DFT results

With SevenNet-0 (machine-learned potential), we obtain for Sr3LaNi8 [R3m] an elastic constant C<sub>44</sub> of 17.93 GPa, a highest Gamma-point phonon wavenumber of the calculated cell of 215.1 cm⁻¹, a ν<sub>VRH</sub> of 0.385, a longitudinal acoustic velocity (polycrystalline average) of 4.043 km/s, a polycrystalline transverse sound velocity of 1.747 km/s and a Debye characteristic temperature from elastic data of 229.5 K.
Calculations on CrIrTiZn [F-43m, No. 216] with r2SCAN yield an elastic constant C<sub>44</sub> of 134.1 GPa, a largest atomic spin magnetic moment of 3.227 μB, a ν<sub>VRH</sub> of 0.280, a longitudinal acoustic velocity (polycrystalline average) of 5.449 km/s, a polycrystalline transverse sound velocity of 3.010 km/s and a Debye characteristic temperature from elastic data of 413.0 K.
With PET-OMAD-S (machine-learned potential), we obtain for Au<sub>4</sub>Ca<sub>2</sub>MgSr [R-3m, No. 166] an elastic constant C<sub>44</sub> of 4.95 GPa, a ν<sub>VRH</sub> of 0.395, a longitudinal acoustic velocity (polycrystalline average) of 2.587 km/s, a polycrystalline transverse sound velocity of 1.077 km/s and a Debye characteristic temperature from elastic data of 128.4 K.
With PET-MAD-S 1.6 (machine-learned potential), we obtain for CGeSi<sub>5</sub>Sn [I-4, No. 82] an elastic constant C<sub>44</sub> of 80.06 GPa, a highest Gamma-point phonon wavenumber of the calculated cell of 688.2 cm⁻¹, a ΔH<sub>mix</sub> relative to Ge<sub>2</sub>Si<sub>5</sub>C (I-4) and Sn<sub>2</sub>Si<sub>5</sub>C (I-4) of -10.48 meV per atom, a ν<sub>VRH</sub> of 0.221, a longitudinal acoustic velocity (polycrystalline average) of 6.840 km/s and a polycrystalline transverse sound velocity of 4.091 km/s.